Calculated properties

DFT (r2SCAN) predicts that Y3Al2InN6 (space group P3m1) has a calculated E_gap of 1.65 eV.
DFT (PBEsol) predicts that monoclinic Ru2GeSi (space group P21, No. 4) has a min. optical phonon freq. at Γ (imag. as negative) of 136.1 1/cm.
HSE06@PBE gives a neutral vacant Si site (VSi) (site 3 of 4) in monoclinic SnGeSi4N8 (space group Pm, No. 6) (supercell of 28 atoms) a calculated maximum gap around the Fermi energy of 1.386 eV and a calculated HOMO-LUMO gap of 1.386 eV.
optB88-vdW predicts that the tetragonal MoWAl (100) surface (space group I4mm, No. 107) (d_slab = 8.1 Å) has a density of states within about 0.2 eV of the Fermi energy of 0.799 states/eV per atom.
DFT (r2SCAN) predicts that a neutral vacant Cu site (VCu) in tetragonal CuNaSe (space group P4/nmm, No. 129) (supercell of 24 atoms) has an average outward breathing displacement of the defect's nearest neighbours of -0.011 Å and a maximum change in position of a host atom of 0.155 Å.
DFT (PBE) predicts that the trigonal Zn2SSe (11-20) surface (space group P3m1, No. 156) (d_slab = 7.9 Å) has an IP of 5.98 eV.
PBE+D3(BJ) predicts that a neutral Cd-on-Hg antisite defect (CdHg) in trigonal HgCd2Se3 (space group P3m1, No. 156) (24-atom supercell, referenced to the pure elements) (remark: doubtful: it includes the strain energy of another functional's geometry) has a formation enthalpy of -0.47 eV.
DFT-LDA predicts that the (110) surface of Sc3InAlN5 (space group I4mm) (4.4 Å film) has a calculated E_gap of 0.77 eV.
DFT (PBE) gives a neutral O vacancy (site 1 of 6) in Hf3ZrO8 (space group Amm2) (24-atom cell, from the pure elements) a formation enthalpy of 6.13 eV.
DFT (r2SCAN) gives the rhombohedral InHg2AgY4 (11-20) surface (space group R-3m, No. 166) (d_slab = 12.9 Å) a density of states within about 0.2 eV of the Fermi energy of 0.817 states/eV per atom.
DFT (r2SCAN) predicts that the monoclinic Al4Cu (001) surface (space group C2/m, No. 12) (d_slab = 17.8 Å) has a work function of 4.28 eV.
DFT (PBEsol) predicts that a S dopant on a N site (SN) (next to 2 Mo and 4 Ti) in monoclinic MoTi4N5 (space group C2/m, No. 12) (1/15 substitution) has an a-axis length of 10.04 Å, a b-axis lattice constant of 3.011 Å, a lattice constant c of 7.447 Å, a doped-site bond distance d_avg, averaged over the 6 nearest neighbours of 2.366 Å and a relative change in volume per atom of 3.869 %.